Simulation summary

- solid C12H37B2N5Si2 (SMILES CN(C)B(N[Si](C)(C)C)N(B(N(C)C)N(C)C)[Si](C)(C)C), molecular crystal, SG P21/c, 4 f.u./primitive cell: rev-vdW-DF2 mean B–N bond distance 1.453 Å, mean Si–N bond distance 1.757 Å, mean Si–C bond distance 1.885 Å, minimum intermolecular H–H distance 2.23 Å, shortest intermolecular C···H distance 2.84 Å, shortest intermolecular N···H distance 2.75 Å